Simulation summary

The magnesium-vacancy pair (Mg_In–v_In) in bixbyite In2O3 (charge -1, spin 1/2, on the In site with 6 O at a mean 2.18 Å and the In site with 6 O at a mean 2.19 Å, about C1 symmetry, nucleus: In with 6 O at 2.14 to 2.42 Å, 3.28 Å from the atom with the most spin) was studied in HSE, where its NQCC of ¹¹⁵In equals 207 MHz, its asymmetry parameter of the electric-field-gradient (EFG) tensor equals 0.42, its Voronoi atomic spin population ρ equals -0.001 electrons, its s-orbital spin population in the atom's PAW sphere equals -0.001 electrons, its atomic p spin population ρp (PAW sphere) equals -0.001 electrons and its d-orbital spin population in the atom's PAW sphere equals 0.001 electrons. W on In's site next to a vacancy of In in InGaZnO4 [P2/m] (Ga and Zn ordered in rows, charge +2, spin 1, on the In site with 6 O at a mean 2.19 Å and the In site with 6 O at a mean 2.19 Å, about C2 symmetry, nucleus: In with 6 O at 2.11 to 2.22 Å, 2.22 Å from the atom with the most spin, mean of 2 alike) was studied in DD-PBE0 on HSE06 geometries, where its NQCC of ¹¹⁵In equals 155 MHz and its Voronoi atomic spin population ρ equals -0.005 electrons.